Simulation summary

tetragonal ZnCu2 (I4/mmm), on the lattice of MgCu2; vdW-DF-C09; electronic density of states near the Fermi level (within about 0.2 eV): 0.291 states/eV per atom
rhombohedral La2Ag4ZnGa (R-3m); DFT (PBEsol); electronic density of states near the Fermi level (within about 0.2 eV): 0.522 states/eV per atom
double perovskite Ba2LaIrO6 (R-3), +2.4% biaxial strain in the (0001) plane, other dimensions held; rSCAN; electronic density of states near the Fermi level (within about 0.2 eV): 0.330 states/eV per atom; spin polarization around the Fermi energy: -99.99 %; largest on-site spin moment: 1.207 Bohr magnetons
A15 trivanadium silicide, at 12 GPa; DFT (r2SCAN); electronic density of states near the Fermi level (within about 0.2 eV): 1.407 states/eV per atom
monoclinic HfZr3Si3Ge (Pm); DFT (PBE); electronic density of states near the Fermi level (within about 0.2 eV): 0.259 states/eV per atom
rhombohedral InAuSb2 (R3m); DFT-LDA; electronic density of states near the Fermi level (within about 0.2 eV): 0.659 states/eV per atom; average band velocity magnitude at EF: 5.739 10⁵ m/s
trigonal Ge2SbGaTe5 (P3m1); DFT-LDA; electronic density of states near the Fermi level (within about 0.2 eV): 0.308 states/eV per atom
rhombohedral ZrTiC2 (R-3m); DFT (r2SCAN); electronic density of states near the Fermi level (within about 0.2 eV): 0.135 states/eV per atom